HfZn<sub>2</sub> (space group Fd-3m), lattice parameters set to HfCo<sub>2</sub> values; r2SCAN; density of states N(E) averaged over approximately E<sub>F</sub> ± 0.2 eV 1.000 states/eV per atom; modulus of rigidity (Hill average) 100.8 GPa; Young's modulus E in the Hill approximation 264.6 GPa; elastic stiffness constant C<sub>11</sub> 374.7 GPa; elastic stiffness constant C<sub>12</sub> 164.6 GPa; elastic stiffness constant C<sub>44</sub> 98.07 GPa
MgPd<sub>3</sub> (space group Pm-3m), lattice parameters set to MgPb<sub>3</sub> values; LDA (VWN)+SOC (remark: doubtful); density of states N(E) averaged over approximately E<sub>F</sub> ± 0.2 eV 1.270 states/eV per atom; ⟨v<sub>F</sub>⟩ 2.563 10⁵ m/s
ordered HgSe<sub>0.5</sub>Te<sub>0.5</sub> (space group Amm2); PBEsol; density of states N(E) averaged over approximately E<sub>F</sub> ± 0.2 eV 0.371 states/eV per atom; ⟨v<sub>F</sub>⟩ 5.792 10⁵ m/s
Cu2PbSnTe4 (space group I-4); LDA; density of states N(E) averaged over approximately E<sub>F</sub> ± 0.2 eV 0.478 states/eV per atom
MnVO3 (space group R-3), on the lattice of MnNiO3; PBE; density of states N(E) averaged over approximately E<sub>F</sub> ± 0.2 eV 0.477 states/eV per atom; degree of spin polarisation around E<sub>F</sub> -5.92 %; largest on-site spin moment 3.247 μB
AuCu3-type Sn<sub>3</sub>Th; r2SCAN+SOC (remark: doubtful); density of states N(E) averaged over approximately E<sub>F</sub> ± 0.2 eV 0.716 states/eV per atom; ⟨v<sub>F</sub>⟩ 5.840 10⁵ m/s
BaCaRu2O6 (space group Imm2); LDA; density of states N(E) averaged over approximately E<sub>F</sub> ± 0.2 eV 0.855 states/eV per atom; degree of spin polarisation around E<sub>F</sub> 10.02 %; largest on-site spin moment 0.291 μB
Hf2Zr2C3N (space group R-3m), -2.4% biaxial strain in the (0001) plane; PBEsol; density of states N(E) averaged over approximately E<sub>F</sub> ± 0.2 eV 0.166 states/eV per atom; strain energy per atom 25.65 meV/atom; ⟨σ<sub>∥</sub>⟩ (tension positive) -14.26 GPa
D022 Pt<sub>3</sub>V, under uniaxial strain of -1% in the [110] direction; PBE; density of states N(E) averaged over approximately E<sub>F</sub> ± 0.2 eV 0.896 states/eV per atom; ⟨v<sub>F</sub>⟩ 3.226 10⁵ m/s; degree of spin polarisation around E<sub>F</sub> 28.81 %; largest on-site spin moment 0.587 μB [experimental value: unstrained Pt3V (phase not stated): ordered moment 1 μB (for V, 1.7 K, atomically ordered)]
AuY (space group Pm-3m), lattice parameters set to YCu values; PBE; density of states N(E) averaged over approximately E<sub>F</sub> ± 0.2 eV 0.622 states/eV per atom; ⟨v<sub>F</sub>⟩ 6.151 10⁵ m/s
Al<sub>2</sub>CoRu (space group P4/mmm); LDA; density of states N(E) averaged over approximately E<sub>F</sub> ± 0.2 eV 0.607 states/eV per atom; ⟨v<sub>F</sub>⟩ 3.735 10⁵ m/s
Br<sub>6</sub>Cs<sub>2</sub>CuPb (space group Fm-3m); r2SCAN (remark: doubtful); density of states N(E) averaged over approximately E<sub>F</sub> ± 0.2 eV 0.223 states/eV per atom
CMoTi (space group P3m1), under uniaxial strain of +0.5% in the [0001] direction; PBE; density of states N(E) averaged over approximately E<sub>F</sub> ± 0.2 eV 0.605 states/eV per atom; ⟨v<sub>F</sub>⟩ 1.980 10⁵ m/s; strain energy per atom 0.198 meV/atom; uniaxial stress σ (positive in tension) 1.708 GPa
CdO<sub>4</sub>Sn<sub>2</sub>Zn (space group Pmm2), pressurized to 6 GPa; revPBE+D3(BJ) (remark: doubtful: it relaxed to a cell whose proportions differ from the given one's by over 8%); density of states N(E) averaged over approximately E<sub>F</sub> ± 0.2 eV 0.093 states/eV per atom
Hf<sub>2</sub>Se<sub>6</sub>V, 2D sheet, in-plane ε<sub>xx</sub> = ε<sub>yy</sub> = -1.2%; WC; density of states N(E) averaged over approximately E<sub>F</sub> ± 0.2 eV 0.487 states/eV per atom; degree of spin polarisation around E<sub>F</sub> 74.18 %; largest on-site spin moment 1.117 μB
Fe<sub>3</sub>GeOS<sub>4</sub> (space group P-6m2), +2.4% (0001) biaxial strain; SCAN; density of states N(E) averaged over approximately E<sub>F</sub> ± 0.2 eV 0.526 states/eV per atom; degree of spin polarisation around E<sub>F</sub> -85.87 %; largest on-site spin moment 3.555 μB
SbTeTh (space group P4/nmm); r2SCAN; density of states N(E) averaged over approximately E<sub>F</sub> ± 0.2 eV 0.441 states/eV per atom; modulus of rigidity (Hill average) 35.84 GPa; Young's modulus E in the Hill approximation 92.38 GPa; elastic stiffness constant C<sub>11</sub> 107.8 GPa; elastic stiffness constant C<sub>12</sub> 63.33 GPa; elastic stiffness constant C<sub>13</sub> 48.02 GPa
LuS<sub>2</sub>Se<sub>2</sub>Ta, 2D sheet, in-plane ε<sub>xx</sub> = ε<sub>yy</sub> = -0.5%; RPBE; density of states N(E) averaged over approximately E<sub>F</sub> ± 0.2 eV 0.107 states/eV per atom; strain energy per atom 0.678 meV/atom; average in-plane stress (tensile positive) -0.361 N/m
As<sub>2</sub>BGa (space group P3m1); WC; density of states N(E) averaged over approximately E<sub>F</sub> ± 0.2 eV 0.048 states/eV per atom
ordered Ga<sub>0.5</sub>Al<sub>0.5</sub>Bi (space group P3m1), under uniaxial strain of -3% in the [0001] direction; r2SCAN+D3(BJ); density of states N(E) averaged over approximately E<sub>F</sub> ± 0.2 eV 0.029 states/eV per atom
Au<sub>2</sub>Be (space group I4/mmm); PBEsol; density of states N(E) averaged over approximately E<sub>F</sub> ± 0.2 eV 0.247 states/eV per atom; ⟨v<sub>F</sub>⟩ 11.06 10⁵ m/s; direction-averaged ω<sub>p</sub> 8.440 eV; free-carrier plasma energy in the ab plane 8.551 eV; c-axis Drude plasma frequency 8.212 eV; ⟨ρλ⟩ (orientational average) 8.801 10⁻¹⁶ Ω m²
IrO<sub>2</sub> (space group P4<sub>2</sub>/mnm); SCAN; density of states N(E) averaged over approximately E<sub>F</sub> ± 0.2 eV 0.467 states/eV per atom
Au<sub>3</sub>Ca (space group I4/mmm); PBEsol; density of states N(E) averaged over approximately E<sub>F</sub> ± 0.2 eV 0.359 states/eV per atom; ⟨v<sub>F</sub>⟩ 8.637 10⁵ m/s
cubic Laves phase Ir<sub>2</sub>La; TPSS (remark: doubtful); density of states N(E) averaged over approximately E<sub>F</sub> ± 0.2 eV 0.496 states/eV per atom